## HfFe6Ga6 (Immm), neutral Ga vacancy (site 1 of 3), 26-atom cell
HSEsol results
electronic DOS in a window of about ±0.4 eV centered on the Fermi energy: 0.330 states/eV per atom
spin polarization ratio near the Fermi energy: -11.70 %
net μ_spin per cell: 29.67 μB
largest on-site spin moment: 2.891 μB

## Sn2SO3 (#166)
r²SCAN results
direction-averaged hole mass m_h (harmonic mean): 5.822 mₑ
Hill-averaged shear modulus G_H: 50.40 GPa
aggregate Young's modulus Y (VRH): 126.2 GPa
ΔH_mix relative to SnS2 (Fd-3m) and SnO2 (Fd-3m): -6.902 meV per atom
ν (Hill average): 0.252
v_L (polycrystal): 5.351 km s⁻¹